At the PET-MAD-S 1.6+D3(BJ) (machine-learned potential) level, trigonal ZnI2 (space group P-3m1) shows a heat of formation of -0.83 eV/atom. Experiment gives it a formation enthalpy of -208 kJ/mol (CdI2 type).